Simulation summary

HSE gives tetragonal O40Si8Sr23Xe (#75) a computed minimum vertical gap between the valence and conduction bands of 3.56 eV.
r²SCAN gives BiScO4 (P2/c) a K0 of 151 GPa.
r2SCAN+rVV10 predicts that Mg2SnI6 (P-31m) has a rigidity modulus of 9 GPa and a Young modulus of 22 GPa.
r²SCAN predicts that tetragonal N9Sc8Th (#139) has a K0 of 199 GPa.
r²SCAN predicts that the (110) surface of tetragonal As32BeMg15Si16 (#81) has a surface formation energy of 0.74 J/m2.
r2SCAN+rVV10 gives GdSc23Te12Se24 (Pmm2) a V/N of 26.8 Å3/atom.
r²SCAN predicts that monoclinic Bi10Cu11S23Sb2 (#6) has a ΔEf of -0.32 eV atom⁻¹.
G0W0@r2SCAN (with r2SCAN's spin-orbit coupling added) gives rhombohedral ordered MgTe0.25Se0.75 (#166) a computed lowest direct energy gap at the G0W0 level including spin–orbit interaction of 2.52 eV and a computed direct QP gap minus fundamental QP gap (G_0W_0, SOC included) of 0.85 eV.
r2SCAN+rVV10 predicts that the (001) surface of Sn2TeSe (Pmc21) has a surface formation energy of 0.27 J/m2.
r²SCAN predicts that the (31-2) surface of Pd6AuAl (C2/m) has a non-dissociative H2O adsorption energy with the r2SCAN functional of -0.50 eV.
r²SCAN gives monoclinic CuN16Sc7Zr8 (#8) a surface formation energy of the most favourable termination of the easiest face at the N-rich extreme of 1.86 J/m2.
r²SCAN gives the (100) surface of Sr5N3 (C2/m) an Ead of H using r²SCAN of -1.34 eV, a ΔE_CH3* (r2SCAN) of -0.19 eV and an atomic hydrogen adsorption energy minus CH3 adsorption energy from the r²SCAN meta-GGA of -1.15 eV.
HSE predicts that orthorhombic MoO6TeZn (#18) has a computed minimum vertical gap between the valence and conduction bands of 4.29 eV.
r2SCAN+rVV10 predicts that the (001) surface of monoclinic Ca3Cd7Cl10H10O10 (#11) has an electron affinity χ from a semilocal functional of 2.94 eV and a semilocal ionization energy of 6.79 eV.
HSE gives orthorhombic K2O3Si (#63) a net spin moment of 0.00 μB per atom.
r²SCAN predicts that an interstitial H atom in CuAu-type NiPt has a binding energy (BE) of one additional H atom of -0.34 eV, a change in cell volume induced by one extra hydrogen atom of 5.4 Å3, a M_tot(host cell + one H atom) − M_tot(host cell) of -0.25 Bohr magnetons and a total moment difference M_tot(host) − M_tot(host + one H atom) of 0.25 Bohr magnetons.
HSE06 with spin-orbit coupling where it matters, averaged at 300 K, over all directions predicts that orthorhombic AlIn2P3 (#44) has a direction-averaged hole mass from HSE06 of 0.46 m_e.
r²SCAN gives tetragonal AlCsSi (#129) a ρ of 3.56 g/cm3, an energy above the convex hull of competing phases of -5 meV per atom, an atomization energy per atom of 3.10 eV atom⁻¹ and a density of states at the Fermi energy of 0.17 per eV per atom.
r²SCAN predicts that tetragonal C16Nb15Tc (#107) has a ρ of 7.69 g/cm3, an energy above the convex hull of competing phases of 158 meV per atom, an atomization energy per atom of 7.47 eV atom⁻¹ and a density of states at the Fermi energy of 0.36 per eV per atom.
r²SCAN gives orthorhombic BaLaPd2 (#38) an elongation of the Wulff polyhedron of 1.03, an equilibrium morphology flatness of 1.4, a percentage of total facet area from the dominant form in the equilibrium morphology of 37 %, a weighted surface energy of the Wulff shape of 0.59 J/m2, an E_f of a 5 nm nanoparticle of -0.517 eV atom⁻¹ and a Wulff crystal sphericity of 0.90.
HSE gives ThPa3V5Si3O28 (P1) a computed minimum vertical gap between the valence and conduction bands of 4.17 eV.
r²SCAN gives the (115) surface of orthorhombic AlSi3Ti2 (#38) a surface formation energy of 1.79 J/m2.
r²SCAN gives CuW3Mo3O18 (P3) a ΔEf of -2.04 eV atom⁻¹.
HSE gives tetragonal SrTe2Tl2 (#129) a computed minimum vertical gap between the valence and conduction bands of 0.86 eV and a computed Eg^SOC of 0.25 eV.